First-principles data

According to r2SCAN, O4 Pb1 Sr2 in Pbam has a self-trapped hole level depth of 1.42 eV and a hole self-trapping energy of 0.41 eV.

At the r2SCAN level, bridgmanite (MgSiO3) shows a self-trapped hole level depth of 2.32 eV, a hole self-trapping energy of 0.83 eV and an O-centered hole polaron level depth of 2.32 eV.

According to r2SCAN, beta-Li3PO4 in Pmn21 has a self-trapped hole level depth of 2.61 eV and a hole self-trapping energy of 0.95 eV.

At the r2SCAN level, O8 Sn1 Ti3 in P2 shows a self-trapped hole level depth of 1.72 eV and a hole self-trapping energy of 0.57 eV.

According to r2SCAN, Ba2 Cu1 I1 O2 in P21/m has a self-trapped hole level depth of 1.16 eV and a hole self-trapping energy of 0.52 eV.

At the r²SCAN+rVV10 level, B1 BaO shows a self-trapped hole level depth of 1.15 eV and a hole self-trapping energy of 0.14 eV.

According to r²SCAN+rVV10, otavite (CdCO3) has a self-trapped hole level depth of 1.24 eV and a hole self-trapping energy of 0.45 eV.

According to r2SCAN, O4 Y2 in C2/m has a self-trapped hole level depth of 2.08 eV and a hole self-trapping energy of 0.814 eV.

According to r²SCAN+rVV10, α-ZnC2O4·2H2O has a self-trapped hole level depth of 3.12 eV and a hole self-trapping energy of 0.86 eV.

According to r2SCAN, TiSn2O6 in P42/mnm has a self-trapped hole level depth of 1.41 eV and a hole self-trapping energy of 0.314 eV.

According to r2SCAN, GeSiS4 in I-4 has a self-trapped hole level depth of 0.69 eV and a hole self-trapping energy of 0.08 eV.

According to r2SCAN, ZnSc2O4 spinel has a self-trapped hole level depth of 0.97 eV and a hole self-trapping energy of 0.13 eV.